{"formula": "orthorhombic Sb2O5", "sg": "Fdd2", "xc": "r2SCAN", "enthalpy of formation [eV/atom]": -1.34, "experimental value": "Sb2O5 (C2/c): formation enthalpy = -993.75 kJ/mol (298 K)"}
{"formula": "rhombohedral BaRuF6", "sg": "R-3", "xc": "r2SCAN+rVV10", "enthalpy of formation [eV/atom]": -2.95}
{"formula": "cubic Cs2TlGaF6", "sg": "Fm-3m", "xc": "PBEsol, Reuss's bound at 300 K", "Reuss lower bound on the bulk modulus at T = 300 K from GGA-PBEsol [GPa]": 34.8}
{"formula": "hexagonal KMo2Se2", "sg": "P-6m2", "xc": "r2SCAN", "enthalpy of formation [eV/atom]": -0.81}
{"formula": "Cs2CuInCl6", "sg": "P-3m1", "xc": "r2SCAN+rVV10", "net magnetization [μB/atom]": 0.00}
{"formula": "Rb3ScF6", "sg": "Fm-3m", "xc": "HSE06", "calculated direct band gap [eV]": 8.17, "mass density [g/cm³]": 3.40, "E_hull (compound itself excluded from the hull) [meV per atom]": 29}
{"formula": "Cs2NaMoF6", "sg": "Fm-3m", "xc": "r2SCANh", "calculated direct band gap [eV]": 4.30, "mass density [g/cm³]": 4.83}
{"formula": "Ba3Sr4V2O11", "sg": "I4/mmm", "xc": "r2SCAN+U+rVV10", "E_hull (compound itself excluded from the hull) [meV per atom]": 32}
{"formula": "orthorhombic Ac2NCl3", "sg": "Ibam", "xc": "r2SCAN+rVV10", "incompressibility [GPa]": 41}
{"formula": "trigonal Ti2Ni3Al", "sg": "P-3m1", "xc": "PBE", "mass density [g/cm³]": 6.27, "E_hull (compound itself excluded from the hull) [meV per atom]": 19, "cohesion energy [eV/atom]": 5.25, "DOS(E_F) [per eV per atom]": 0.93}
{"formula": "N2S3O5", "sg": "Cm", "xc": "r2SCAN+D4", "enthalpy of formation [eV/atom]": -0.56}
{"formula": "tetragonal BaMgCdAs2", "sg": "I-4m2", "xc": "HSE06", "calculated direct band gap [eV]": 1.02}